| formula | system | functional | remark | shortest distance from the molecule's O to the surface's Cu [Å] | shortest distance from the molecule's O to the surface's H [Å] | net Bader charge of the adsorbed molecule [e] |
|---|---|---|---|---|---|---|
| Cu (111), bare | H2O adsorbed on a full inhibitor layer of aniline (bound by aniline → C6H6N* + ½ H2; 5.4 per nm²), 1.48 nm² cell | r2SCAN+rVV10 | the reference surface relaxed to a lower form | 2.04 | 2.22 | 0.00 |